Calculated properties

Within DFT-r2SCAN, tetragonal Sn<sub>3</sub>ZnPt<sub>4</sub>Sr<sub>2</sub> (#115) is found to have an electrons per atom (filled shells, Sn 5p) of 3.0 and a band centre from the Fermi level (filled shells, Sn 5p) of -3.31 eV.
rhombohedral Co<sub>8</sub>NbY<sub>3</sub> (#160) was studied in DFT-r2SCAN, where its electrons per atom (filled shells, Y 4d) equals 2.4, its band centre from the Fermi level (filled shells, Y 4d) equals -2.54 eV, its electrons per atom (filled shells, Nb 4d) equals 4.3, its band centre from the Fermi level (filled shells, Nb 4d) equals -2.48 eV, its electrons per atom (filled shells, Co 3d) equals 7.8 and its band centre from the Fermi level (filled shells, Co 3d) equals -2.29 eV.
Within DFT-r2SCAN, rhombohedral CsRbB<sub>2</sub>F<sub>8</sub> (#166) is found to have an electrons per atom (filled shells, F 2p) of 5.6 and a band centre from the valence band top (filled shells, F 2p) of -1.65 eV.
Within r²SCAN+U, TlIn2NpI6 (R3) is found to have an electrons per atom (filled shells, Tl 6s) of 2.0, a band centre from the valence band top (filled shells, Tl 6s) of -4.65 eV, an electrons per atom (filled shells, Tl 6p) of 0.9, an electrons per atom (filled shells, In 5s) of 2.0, a band centre from the valence band top (filled shells, In 5s) of -2.79 eV and an electrons per atom (filled shells, In 5p) of 0.9.
L21 InCu<sub>2</sub>Y was studied in DFT-r2SCAN, where its electrons per atom (filled shells, Y 4d) equals 2.5, its band centre from the Fermi level (filled shells, Y 4d) equals -2.31 eV, its electrons per atom (filled shells, Cu 3d) equals 9.7, its band centre from the Fermi level (filled shells, Cu 3d) equals -3.02 eV, its electrons per atom (filled shells, In 5s) equals 1.2 and its band centre from the Fermi level (filled shells, In 5s) equals -6.12 eV.
Within DFT-r2SCAN, orthorhombic Mn<sub>2</sub>EuGeN (#63) is found to have an electrons per atom (filled shells, Ge 4s) of 1.4, a band centre from the Fermi level (filled shells, Ge 4s) of -9.12 eV, an electrons per atom (filled shells, Ge 4p) of 3.3, a band centre from the Fermi level (filled shells, Ge 4p) of -2.93 eV, an electrons per atom (filled shells, N 2p) of 4.2 and a band centre from the Fermi level (filled shells, N 2p) of -3.62 eV.
tetragonal Fe<sub>4</sub>ZrCaSi<sub>4</sub> (#123) was studied in DFT-r2SCAN, where its electrons per atom (filled shells, Zr 4d) equals 3.2, its band centre from the Fermi level (filled shells, Zr 4d) equals -2.65 eV, its electrons per atom (filled shells, Fe 3d) equals 6.8, its band centre from the Fermi level (filled shells, Fe 3d) equals -2.85 eV, its electrons per atom (filled shells, Si 3p) equals 3.3 and its band centre from the Fermi level (filled shells, Si 3p) equals -3.63 eV.
Within r²SCAN+U, monoclinic Co<sub>3</sub>TiP<sub>4</sub>O<sub>16</sub> (#6) is found to have an electrons per atom (filled shells, Co 3d) of 6.9, a band centre from the valence band top (filled shells, Co 3d) of -4.45 eV, an electrons per atom (filled shells, Ti 3d) of 1.9, a band centre from the valence band top (filled shells, Ti 3d) of -4.54 eV, an electrons per atom (filled shells, P 3p) of 1.0 and a band centre from the valence band top (filled shells, P 3p) of -5.96 eV.
Within r²SCAN+rVV10, C₁₄H₁₁ErN₂O₁₁ (P1̄) is found to have an electrons per atom (filled shells, N 2p) of 3.5, a band centre from the valence band top (filled shells, N 2p) of -3.73 eV, an electrons per atom (filled shells, H 1s) of 0.5, a band centre from the valence band top (filled shells, H 1s) of -6.13 eV, an electrons per atom (filled shells, Er 5d) of 1.2 and a band centre from the valence band top (filled shells, Er 5d) of -3.27 eV.
Mn23FeO32 (P-1) was studied in r²SCAN+U, where its electrons per atom (filled shells, Mn 3d) equals 5.0, its band centre from the valence band top (filled shells, Mn 3d) equals -3.45 eV, its electrons per atom (filled shells, Fe 3d) equals 5.7, its band centre from the valence band top (filled shells, Fe 3d) equals -6.33 eV, its electrons per atom (filled shells, O 2p) equals 5.1 and its band centre from the valence band top (filled shells, O 2p) equals -3.99 eV.
Within r²SCAN+rVV10, triclinic C<sub>11</sub>H<sub>12</sub>N<sub>4</sub> (#2) is found to have an electrons per atom (filled shells, C 2p) of 2.7, a band centre from the valence band top (filled shells, C 2p) of -5.41 eV, an electrons per atom (filled shells, H 1s) of 0.6, a band centre from the valence band top (filled shells, H 1s) of -5.92 eV, an electrons per atom (filled shells, N 2p) of 3.2 and a band centre from the valence band top (filled shells, N 2p) of -4.58 eV.
Within DFT-r2SCAN, kyanite-type Al<sub>2</sub>GeO<sub>5</sub> is found to have an electrons per atom (filled shells, O 2p) of 5.1 and a band centre from the valence band top (filled shells, O 2p) of -2.69 eV.
tetragonal Zn<sub>4</sub>Au<sub>9</sub> (#87) was studied in DFT-r2SCAN, where its electrons per atom (filled shells, Au 5d) equals 9.8, its band centre from the Fermi level (filled shells, Au 5d) equals -4.78 eV, its electrons per atom (filled shells, Zn 3d) equals 10 and its band centre from the Fermi level (filled shells, Zn 3d) equals -7.81 eV.
monoclinic Th<sub>3</sub>BSe<sub>2</sub> (#12) was studied in r²SCAN+rVV10, where its electrons per atom (filled shells, Th 6d) equals 2.7, its band centre from the Fermi level (filled shells, Th 6d) equals -2.81 eV, its electrons per atom (filled shells, Th 5f) equals 0.5, its band centre from the Fermi level (filled shells, Th 5f) equals -1.93 eV, its electrons per atom (filled shells, B 2p) equals 2.4 and its band centre from the Fermi level (filled shells, B 2p) equals -1.47 eV.
hexagonal Ga<sub>3</sub>Ag<sub>6</sub>La<sub>2</sub> (#189) was studied in DFT-r2SCAN, where its electrons per atom (filled shells, Ga 4s) equals 1.3, its band centre from the Fermi level (filled shells, Ga 4s) equals -6.48 eV, its electrons per atom (filled shells, Ga 4p) equals 2.5 and its band centre from the Fermi level (filled shells, Ga 4p) equals -2.27 eV.
tetragonal ZrCo<sub>2</sub>Ge<sub>4</sub>O<sub>12</sub> (#125) was studied in r²SCAN+U, where its electrons per atom (filled shells, Ge 4p) equals 0.9, its band centre from the valence band top (filled shells, Ge 4p) equals -5.15 eV, its electrons per atom (filled shells, O 2p) equals 5.0 and its band centre from the valence band top (filled shells, O 2p) equals -3.43 eV.
monoclinic CoYLa<sub>3</sub> (#12) was studied in DFT-r2SCAN, where its electrons per atom (filled shells, La 5d) equals 2.4, its band centre from the Fermi level (filled shells, La 5d) equals -1.29 eV, its electrons per atom (filled shells, La 4f) equals 0.2, its band centre from the Fermi level (filled shells, La 4f) equals -1.23 eV, its electrons per atom (filled shells, Y 4d) equals 1.7 and its band centre from the Fermi level (filled shells, Y 4d) equals -1.21 eV.
monoclinic MoSr<sub>3</sub>N<sub>4</sub> (#15) was studied in DFT-r2SCAN, where its electrons per atom (filled shells, Mo 4d) equals 3.9, its band centre from the valence band top (filled shells, Mo 4d) equals -3.01 eV, its electrons per atom (filled shells, N 2p) equals 4.4 and its band centre from the valence band top (filled shells, N 2p) equals -1.48 eV.
Within r²SCAN+rVV10, monoclinic La<sub>4</sub>SbPSe<sub>2</sub> (#10) is found to have an electrons per atom (filled shells, La 5d) of 2.0, an electrons per atom (filled shells, La 4f) of 0.2, a band centre from the Fermi level (filled shells, La 4f) of -2.22 eV, an electrons per atom (filled shells, Sb 5s) of 1.4, a band centre from the Fermi level (filled shells, Sb 5s) of -9.23 eV and an electrons per atom (filled shells, Sb 5p) of 3.6.
Ba6Si2Bi (Immm) was studied in DFT-r2SCAN, where its electrons per atom (filled shells, Ba 5p) equals 6.0, its band centre from the Fermi level (filled shells, Ba 5p) equals -14.36 eV, its electrons per atom (filled shells, Si 3p) equals 4.0, its band centre from the Fermi level (filled shells, Si 3p) equals -1.42 eV, its electrons per atom (filled shells, Bi 6s) equals 1.9 and its band centre from the Fermi level (filled shells, Bi 6s) equals -10.43 eV.
Within DFT-r2SCAN, orthorhombic GaPt<sub>2</sub>Ba (#59) is found to have an electrons per atom (filled shells, Ga 4p) of 2.4 and a band centre from the Fermi level (filled shells, Ga 4p) of -3.37 eV.
Nb2W5Mo5 (C2/m) was studied in DFT-r2SCAN, where its electrons per atom (filled shells, Nb 4d) equals 4.2, its band centre from the Fermi level (filled shells, Nb 4d) equals -2.68 eV, its electrons per atom (filled shells, W 5d) equals 4.9, its band centre from the Fermi level (filled shells, W 5d) equals -2.82 eV, its electrons per atom (filled shells, Mo 4d) equals 5.2 and its band centre from the Fermi level (filled shells, Mo 4d) equals -2.77 eV.
orthorhombic HgAgSeCl (#55) was studied in r²SCAN+rVV10, where its electrons per atom (filled shells, Cl 3p) equals 5.7 and its band centre from the valence band top (filled shells, Cl 3p) equals -2.62 eV.
Within r²SCAN+rVV10, triclinic C<sub>10</sub>H<sub>16</sub>N<sub>2</sub>S<sub>4</sub> (#2) is found to have an electrons per atom (filled shells, S 3p) of 4.1 and a band centre from the valence band top (filled shells, S 3p) of -2.38 eV.